Computed values

compound & space group & method & remark & formation energy from the elements [eV/atom] \\
\hline
NbWMo₂Rh₂ intermetallic & #44 & SevenNet-l3i5 (machine-learned potential) & - & -0.03 \\
Ag₄In₃ intermetallic & #107 & MACE-MPA-0 (machine-learned potential) & doubtful: it relaxed to a cell whose proportions differ from the given one's by over 8% & 0.01 \\
CdSeTe₃Zn₃ & #38 & GGA-PBEsol & - & -0.41 \\
Ag₃PS₄ & #121 & GGA-PBEsol & - & -0.19 \\
V6MnRu & P4/mmm & SevenNet-0 (machine-learned potential) & - & -0.21 \\
Fe₃As (iron arsenide) & #221 & HSE & - & -0.19 \\
Mg7CdSi4 & P-43m & PET-OMat-S (machine-learned potential) & - & -0.11 \\
PdNi₇Ge₄ (palladium nickel germanide) & #164 & HSE & - & -0.34 \\
LaPSeSr & #160 & PBEsol+D3(BJ) & doubtful: it includes the strain energy of another functional's geometry & -1.74 \\
Ga₅InP₄Sb₂ & #156 & optB88-vdW & - & -0.23 \\
C₂SiSnTi₄ & #187 & r2SCAN+SOC & - & -0.86 \\
MgTaRh₂ intermetallic & #225 & LDA & doubtful: it includes the strain energy of another functional's geometry & -0.54 \\